First-principles data

ZrN [No. 225], equitriaxial tensile stress state
functional: r2SCAN
remark: past the first instability in r2SCAN
d(Zr–N) of the most stretched bond at mean linear strain ε = 8%: 2.476 Å
d(Zr–N) of the most stretched bond at mean linear strain ε = 10%: 2.522 Å
d(Zr–N) of the most stretched bond at mean linear strain ε = 12%: 2.568 Å
d(Zr–N) of the most stretched bond at mean linear strain ε = 14%: 2.614 Å
d(Zr–N) of the most stretched bond at mean linear strain ε = 16%: 2.660 Å
d(Zr–N) of the most stretched bond at mean linear strain ε = 18%: 2.706 Å